Computed values

crystal & case & method & remark & ICOHP_avg,before of retained Ge–Ge back bonds for surface Ge that ends up bonded to 1 added N [eV] & back-bond strength as mean ICOHP after modification, intact Ge–Ge bonds of surface Ge bonded to 1 added N [eV] \\
\hline
initially bare Ge(100), with buckled dimers (p(2×2)), after adsorbing 6.3 N per nm² & 1.28 nm² cell & r2SCAN+rVV10 & a rebuilt layer, which a real surface needn't reach; from a provisional projection & -4.97 & -4.99 \\